First-principles data

Compound; Case; Theory; Remark; Quadrupole coupling C_Q of ¹⁷O [MHz]; Field-gradient asymmetry η
am-InGaZnO4; "O atom (bonded to 1 In, 1 Ga and 2 Zn; 3.27 Å from the defect) at an O vacancy holding one H (charge -1; as H on metal; the missing O was bonded to 2 Ga and 2 Zn; nearest metals Zn at 2.0 Å, Ga at 2.0 Å, Zn at 2.0 Å, Ga at 2.4 Å and Zn at 3.3 Å)"; DFT-r2SCAN; "such values missed their lab check; a learned potential made the glass; metals trap two of the electrons, and in HSE06 such forms are almost never as stable as charge +1"; 2.94; 0.63